Calculated properties

crystal  space group  case  method  remark  isotropic component of the ¹⁷⁷Hf hyperfine tensor [MHz]  dipolar ¹⁷⁷Hf hyperfine coupling constant T (A∥ = a_iso + 2T) [MHz]
hafnium oxide (HfO2)  Pca2_1  F–Al defect pair (F_{O}–Al_{Hf}), charge -1, spin 1/2, on the O site with 3 Hf at a mean 2.10 Å, about C1 symmetry, nucleus: Hf with 7 O at 2.05 to 2.23 Å, 3.42 Å from the atom with the most spin  DD-PBE0 on HSE06 geometries  hardly checked against measurements for such a metal; this charge is never the stable one; the electron may be partly the host's own; the orbital term is left out, and may be large; the isotropic part lacks core polarization  32.9  -0.93